Simulation summary

Q: What does r2SCAN give for InS (010) (space group Pnnm, orthorhombic) (top layer S, then In, from the bulk band edges)?
A: The ionization potential (IP) is 6.8 eV.

Task: estimate the HSE06 result for F₃Ge (100) (space group Fm-3m, cubic) (top layer F, then Ge₂F₄, from the bulk band edges).
Answer: ionization potential (IP) 9.1 eV

Q: What does HSE06 give for chalcostibite CuS₂Sb (001) (top layer CuS, then S, from the bulk band edges)?
A: The ionization potential (IP) is 5.7 eV.
When CuS2Sb (Pnma) is measured, the ionisation energy is 4.98 eV (surface cleaned in vacuo, no thermal treatment, Sb- and S-rich surface, XPS).

Q: What does HSE06 give for AgAlGeO₄ (112) (space group I-4, tetragonal) (top layer half a plane of O, then 2 O and AgAlGe, from the bulk band edges)?
A: The ionization potential (IP) is 8.2 eV.

Q: What does HSE06 give for the (100) surface of Y2P4O13 (space group C2221) (ending in half a plane of O over 2 O (out of PO2), half a plane of Y2P2O4, P (out of PO2), half a plane of O and O, from the bulk band edges)?
A: The ionization potential (IP) is 9.4 eV.

Q: What does r2SCAN give for the (110) surface of Ba2Sc2O5 (space group C2/c) (ending in half a plane of O over O and Ba, from the bulk band edges)?
A: The ionization potential (IP) is 5.0 eV.

Q: What does HSE06 give for ordered SnSe₁.₅S₀.₅ (-111) (space group P-1, triclinic) (top layer Se, then S, from the bulk band edges)?
A: The ionization potential (IP) is 6.5 eV.

Q: What does r2SCAN give for Ba₃N₂O₁₂Si₆ (10-10) (space group P-3, trigonal) (top layer Si, then O, from the bulk band edges)?
A: The ionization potential (IP) is 6.2 eV.

Q: What does HSE06 give for N₂O₆Sr (110) (space group Pa-3, cubic) (top layer half a plane of O, then NO₂, from the bulk band edges)?
A: The ionization potential (IP) is 9.2 eV.

Task: estimate the HSE06 result for CuIrS₄Si (011) (space group Imma, orthorhombic) (top layer half a plane of Ir, then Cu, from the bulk band edges).
Answer: ionization potential (IP) 5.2 eV

Task: estimate the HSE06 result for the (110) surface of Ag2Al2Te3Se (space group C2) (ending in Ag over Te, from the bulk band edges).
Answer: ionization potential (IP) 5.6 eV

Q: What does HSE06 give for Mg₃MoN₄ (110) (space group Pmn2₁, orthorhombic) (top layer Mg, then N and Mg, from the bulk band edges)?
A: The ionization potential (IP) is 5.3 eV.

Q: What does HSE06 give for BiRhS (100) (space group P2₁3, cubic) (top layer BiS, then Rh, from the bulk band edges)?
A: The ionization potential (IP) is 5.1 eV.

Q: What does HSE06 give for the (10-11) surface of Sr4RhO6 (space group R-3c) (ending in O over 2 Sr, from the bulk band edges)?
A: The ionization potential (IP) is 3.4 eV.

Task: estimate the HSE06 result for 6H hexagonal perovskite Ba₃Cr₂MoO₉ (10-12) (top layer Ba (out of BaO₂), then half a plane of Ba, 2 O (out of BaO₂) and Cr, from the bulk band edges).
Answer: ionization potential (IP) 4.3 eV

Task: estimate the HSE06 result for the (0001) surface of TlGdTe2 (space group R-3m) (ending in half a plane of Tl over Te, from the bulk band edges).
Answer: ionization potential (IP) 3.5 eV

Q: What does r2SCAN give for BaGa₂O₈Si₂ (11-1) (space group C2/c, monoclinic) (top layer O, then GaSi, 2 O and 4 O, from the bulk band edges)?
A: The ionization potential (IP) is 7.1 eV.

Q: What does HSE06 give for CrOS₆Y₄ (010) (space group Pmn2₁, orthorhombic) (top layer 2 S, then Y and YO, from the bulk band edges)?
A: The ionization potential (IP) is 5.4 eV.

Task: estimate the r2SCAN result for As₄CdSi₂Zn (110) (space group I-4, tetragonal) (top layer CdSiAs₂, then As, from the bulk band edges).
Answer: ionization potential (IP) 5.2 eV

Task: estimate the HSE06 result for the (101) surface of Bi3AsTe3 (space group P21/m) (ending in Bi over AsTe3, from the bulk band edges).
Answer: ionization potential (IP) 4.8 eV

Q: What does HSE06 give for beta-BaCu₂S₂ (101) (top layer half a plane of Ba, then Cu, from the bulk band edges)?
A: The ionization potential (IP) is 2.9 eV.

Task: estimate the r2SCAN result for BiHO₁₂P₄ (001) (space group P-1, triclinic) (top layer O, then O and PO, from the bulk band edges).
Answer: ionization potential (IP) 9.2 eV

Task: estimate the r2SCAN+U result for CoNa₃O₃ (100) (space group P-1, triclinic) (top layer Na, then Na and 2 O, from the bulk band edges).
Answer: ionization potential (IP) 3.0 eV

Q: What does r2SCAN+U give for O₄SnV (100) (space group Cmmm, orthorhombic) (top layer O, then SnVO₂, from the bulk band edges)?
A: The ionization potential (IP) is 7.6 eV.